{"compound": "C4H8N10O8", "space_group": "P-1", "system": "at 1.5 GPa", "method": "r²SCAN+D3(BJ)", "remark": "doubtful", "mean electron mass [m_e]": 4.23}